Computed values

- NaLa(SO4)2·H2O (space group P3_121, trigonal): r2SCAN ⟨q_Bader⟩(Na) 0.92 e, ⟨q_Bader⟩(La) 2.35 e, ⟨q_Bader⟩(H) 0.63 e, ⟨q_Bader⟩(S) 4.09 e, ⟨q_Bader⟩(O) -1.41 e